First-principles data

Within DFT (r2SCAN), Ca₂YIn₃ in P4/mmm is found to have a calcium 3d density of states at the Fermi energy per eV per calcium atom of 0.24, an yttrium 4d density of states at the Fermi energy per eV per yttrium atom of 0.70, an indium 5s density of states at the Fermi energy per eV per indium atom of 0.037 and an indium 5p density of states at the Fermi energy per eV per indium atom of 0.33.
CrSCl in Pmmn was studied in hybrid DFT (HSE06), where its calculated direct band gap equals 1.88 eV.
Within DFT (r2SCAN), BaMgGaGe₂ in I4̄m2 is found to have an unscreened intraband plasma energy of 3.98 eV, a minimum Drude plasma frequency over polarization directions of 3.02 eV, an energy of the lowest-lying plasmon of 12.12 eV, a total solar absorptance of an opaque surface of 49 %, a visible light transmittance of a 10 nm film of 19 % and a hyperbolic window width of 0.00 eV.
Within hybrid DFT (HSE06), FrCuAlF₆ in Imma is found to have a max. abs. magnetic moment per Cu atom (within atomic spheres) of 0.84 μB.
Within DFT (r2SCAN), Sr₂Ni₂Sn₂N in C2/m is found to have an unscreened intraband plasma energy of 3.61 eV, a minimum Drude plasma frequency over polarization directions of 2.14 eV, an energy of the lowest-lying plasmon of 12.49 eV, a −Re(ε)/Im(ε) at a wavelength of 633 nm of 0.04, a total solar absorptance of an opaque surface of 47 % and a visible light transmittance of a 10 nm film of 37 %.
C₁₄H₁₂CdN₈S₂ in P1̄ was studied in r2SCAN+rVV10, where its mean atoms-in-molecules (AIM) charge on Cd equals 1.28 e, its mean atoms-in-molecules (AIM) charge on C equals 0.50 e, its mean atoms-in-molecules (AIM) charge on N equals -1.20 e, its mean atoms-in-molecules (AIM) charge on H equals 0.09 e and its mean atoms-in-molecules (AIM) charge on S equals 0.15 e.
ScAl in Pbam was studied in DFT (r2SCAN), where its bulk modulus equals 80 GPa.
Within DFT (r2SCAN), CsPrP₄O₁₂ in P2₁ is found to have an elastic modulus c11 of 95.5 GPa, an elastic modulus c12 of 33.5 GPa, an elastic modulus c13 of 26.4 GPa, an elastic modulus c22 of 87.4 GPa, an elastic modulus c23 of 32.2 GPa and an elastic modulus c33 of 75.9 GPa.
Within DFT (r2SCAN), AgBi₂PtO₆ in R3 is found to have a shortest Pt–O bond length of 2.00 Å, a shortest Ag–O bond length of 2.28 Å and a shortest Bi–O bond length of 2.31 Å.
In3GaN4 in Cm was studied in DFT (r2SCAN), where its m_h* along b equals 0.58 mₑ, its hole mass 4° off the c-axis equals 1.7 mₑ and its hole effective mass at 4° from the a* axis equals 2.2 mₑ.
Sc4GeSeS2 in P2/m was studied in DFT (r2SCAN), where its worst-axis ρ_0λ equals 21.7 ×10⁻¹⁶ Ω m².
RbLiU₂S₅ in I4/mcm was studied in DFT (r2SCAN), where its size of the Li NMR quadrupolar coupling C_Q equals 0.088 MHz and its highest nuclear quadrupole resonance frequency of lithium equals 0.044 MHz.